First-principles data

Within optB88-vdW, Bi2PbTe4 (I-4m2, No. 119) (under an applied pressure of 1.5 GPa) is found to have a computed energy band gap of 0.00 eV. Experiment gives Bi2PbTe4 (phase not stated) at ambient pressure a band gap of 0.2 eV (approximate).